DFT results

When monoclinic vanadium(V) fluoride (space group Cc) (at 2 GPa) is calculated with LDA, the lowest Γ-point phonon frequency excluding acoustic modes (imaginary reported as negative) is 14.23 cm^-1.
When trigonal YScAlN₃ (space group P3m1) (+2% uniaxial strain along [0001]) is calculated with HSE06, the theoretical lowest direct bandgap is 2.555 eV.
When monoclinic KRbLi₂ZrTe₄ (space group P2) is calculated with r2SCAN, the lowest Γ-point phonon frequency excluding acoustic modes (imaginary reported as negative) is 30.35 cm^-1.
We ran HSE06 on NaAu2AlF6 (space group R-3) (on the lattice of NaAg2AlF6) and found that its theoretical lowest direct bandgap is 2.723 eV.
When cubic GeC₂N₄ (space group Pn3̄m) is calculated with LDA, the theoretical E_g is 4.43 eV.
We ran r2SCAN on trigonal SrV₂PdSe₈ (space group P3̄) and found that its crystallographic density D_x is 5.106 g cm⁻³, its mean nearest-neighbour distance is 2.391 Å, its lattice parameter along the a axis is 6.270 Å, its c is 8.863 Å and its Se-site bond distance averaged over the first neighbor shell is 2.385 Å.
We ran GW (G₀W₀@HSE06) on orthorhombic B₃NP₂ (space group Imm2) (+2.4% uniaxial strain along [001]) and found that its theoretical lowest direct bandgap is 2.332 eV.
When triclinic RbCdSbBr₃Cl₃ (space group P1) (+1.6% uniaxial strain along [100]) is calculated with PBEsol, the mean atomic volume is 34.6 Å3/atom.
When tetragonal platinum monoboride (space group P4/nmm) is calculated with HSEsol, the DOS near E_F (about ±0.2 eV) is 0.275 states/eV per atom.
We ran HSE06 on rhombohedral K₂ZnGeCl₆ (space group R3) (remark: doubtful: two programs disagree under PBEsol) and found that its mean atomic volume is 34.1 Å3/atom.
When monoclinic Cu₂B₂S₃Se (space group C2) (-2% biaxial strain in the (001) plane) is calculated with HSE06, the theoretical E_g is 2.51 eV.
We ran SevenNet-l3i5+D3(BJ) (machine-learned potential) on orthorhombic CaZr₂TeO₈ (space group Cmmm) (+1.5% biaxial strain in the (001) plane) and found that its lowest Γ-point phonon frequency excluding acoustic modes (imaginary reported as negative) is 101.4 cm^-1.